formula & symmetry & case & theory & result \\
\hline
ordered Hf$_{0.5}$Zr$_{0.5}$SSe & - & freestanding sheet, ε$_{biax}$ = +0.75% in plane & GGA-PBE & ionization potential 5.9 eV \\
ordered Na$_{0.5}$Li$_{0.5}$BO$_2$ & I-4, #82 & -2.4% uniaxial deformation along [110] & HSE06@PBE & theoretical smallest direct gap 8.610 eV \\